DFT results

[r2SCAN] Y2ScAg3O6 (yttrium scandium silver oxide) in #12: enthalpy of formation = -2.48 eV per atom
[PBEsol] Zn3Mg2S2Se3 in #160 (remark: without LO-TO splitting): maximum zone-center phonon frequency (no LO-TO splitting) = 374 1/cm
[vdW-DF-C09] SrCaPd2Si2 (strontium calcium palladium silicide) in #99: average volume per atom = 21.2 Å3/atom
[PBEsol] AlGa3Se6 (aluminum gallium selenide) in #8: direction-averaged hole mass mh (harmonic mean) = 0.418 m_e, shear modulus (VRH average) = 14.68 GPa, VRH-averaged elastic modulus E = 36.90 GPa, frequency of the highest optical mode at Γ in the computed cell = 410.3 1/cm, mixing energy relative to Ga2Se3 and Al2Se3 in the I41md structure = 1.376 meV/atom, Poisson's ratio (Voigt–Reuss–Hill average) = 0.257
[evGW0@r2SCAN] Sn2GeSi in R3m, -3% biaxial strain in the (0001) plane: calculated Eg = 0.52 eV
[HSE06] TaNiSi in F-43m, +1% biaxial strain in the (001) plane: average volume per atom = 14.9 Å3/atom
[LDA] CuK4TlO2S in #123: effective mass of electrons = 0.41 m_e
[PET-OMAD-S (machine-learned potential)] Y2ZrN3 in P-3m1: average volume per atom = 13.3 Å3/atom
[HSE06] ScLuSe2O6F2 in #6: calculated Eg = 5.28 eV
[r2SCAN+D4] CaCdAl8O14 (calcium cadmium aluminum oxide) in #5: average ε∞ = 2.777, direction-averaged n(0) = 1.666
[SOGGA] HfPtNiCu in F-43m: enthalpy of formation = -0.53 eV per atom
[r2SCAN] Ag4In3SnSb4 in Pm: calculated Eg = 0.00 eV